Calculated properties

## substitutional Si at an Al site of the coincidence interface joining Al-terminated θ-phase CuAl2(001) to Ta-terminated WC-structured TaN(0001), interfacial solute density of one atom per 1.08 nm², 3:15 surface cells in coincidence at 15°, TaN side strained by 0.1% and -3.7%
r²SCAN results
remark: not checked against measurements; an idealized interface, with no sites tried inside the TaN; may depend strongly on the coverage; the host has moments that may be an artifact; the conductor would break within itself first; the fracture surfaces are metastable
segregation energy at the TaN fracture surface relative to substitutional solute in bulk CuAl2 (negative if favourable): -1.10 eV